the gas-phase dissociative electron attachment e⁻ + CHF2CF2CHF2 → CHF2CF2CF2⁻ + H, parent molecule: 1,1,2,2,3,3-hexafluoropropane by CCSD(T)//ωB97X-D3(BJ) (remark: not checked against measurements) → thermodynamic energy threshold E_thr at 0 K 2.46 eV
alpha-quartz silicon dioxide (P3_221), complex formed by an aluminum-for-silicon substitution and a sulfur-for-oxygen substitution, charge 0, spin 1/2, about C1 symmetry, nucleus: O with 1 Si at 1.59 Å and 1 Al at 1.71 Å, 2.85 Å from the atom with the most spin by hybrid DFT (HSE06) → ¹⁷O HFC principal value A_ii (lowest in magnitude) -5.59 MHz, intermediate-magnitude principal value of the ¹⁷O hyperfine tensor -5.64 MHz, oxygen-17 hyperfine interaction tensor eigenvalue farthest from zero -27.9 MHz, core-polarisation term of the isotropic ¹⁷O HFCC 5.84 MHz
In-Ga-O in the amorphous phase (In:Ga at. ratio 2:1), O atom (bonded to 3 In; to 3 In and 1 Ga without the defect; 3.66 Å from the defect) at interstitial H (charge -1; as H on metal; nearest metals In at 2.0 Å, In at 2.0 Å, Ga at 3.0 Å, Ga at 3.2 Å and In at 3.5 Å) by DFT (r2SCAN) (remark: not checked against measurements; a learned potential made the glass; usually not the lowest form at this charge; includes a lasting rearrangement of the glass; without the cell's charged background, about 0.2 eV higher per unit of positive charge; with the core hole its sign may differ) → O 1s binding energy shift without final-state effects, relative to the O average in the defect-free film -0.05 eV, initial-state O 1s core-level binding energy shift relative to the same atom in the defect-free structure -0.31 eV
InF3(01-12), ligand transfer F* + BBr3 → Br* + BFBr2, which hands Br to a top In atom (originally bonded to 6 F), 1.17 nm² cell by RPBE//r2SCAN+rVV10 (remark: r2SCAN+rVV10 missed its lab check on barriers; no saddle was found) → E_a from the adsorbed state -0.28 eV
4H-carborundum, iron-for-silicon substitution, polytype 4H, Si h-site, defect charge +2, spin 2S = 2 by DFT (PBEsol) (remark: from a small supercell, whose images affect the defect strongly; sensitive to a small gap between the defect's levels) → radial force constant of the shortest Fe–C pair 10.8 eV/Å², bond-stretching force constant between iron and each of its 2nd to 4th closest carbon atoms 10.1 eV/Å²
HfO2/SiO2 on Si0.5Ge0.5(001) strained to Si, Si atom (bonded to 1 F at 1.60 Å, 1 O at 1.62 Å, 1 Si at 2.32 Å and 1 Ge at 2.37 Å; bonded to the added F; 0.5 Å into the Si0.5Ge0.5 from the Si0.5Ge0.5/SiO2 interface at the channel's lower face) at a Si dangling bond (backed by one Ge, one O and one Si) with added F (charge 0; 0.2 Å into the amorphous SiO2 from the Si0.5Ge0.5/SiO2 interface at the channel's lower face) in a stack by HSE06 ΔSCF (remark: atoms' shifts narrowly missed their lab check; one small model of the interface; the alloy is an ordered stand-in; the frozen core made Si's shifts 12% too large in test molecules) → XPS binding-energy shift of Si 2p from the same atom's defect-free value 0.84 eV
a-HfO2 with F coverage of 6.7 nm⁻², surface Hf atom (bonded to 7 O, and to F of the adsorbate; 3.7 Å below the adsorbate-free surface's top heavy atom) beside intact adsorbed ClF3, adsorption density 0.84 nm⁻² by r2SCAN+rVV10 (remark: one small patch, and a learned potential made the glass; the surface is metastable, as it has a lower form; partly dissociated, with a bond stretched by over 18%; at best metastable, as a reacted form is lower) → min. Hf-O bond distance 2.07 Å, max. Hf-O bond distance 2.46 Å, interatomic distance of the Hf-F bond (substrate to adsorbate) 2.14 Å
ordered Ga0.125Al0.875N (Cm), carbon-for-nitrogen substitution, ordered alloy, Wyckoff position 2a, neighbors: 3 Al + 1 Ga, mean distance 1.91 Å by DFT (r2SCAN) → net atomic charge of C from Bader analysis, defect charge state +3 0.56 e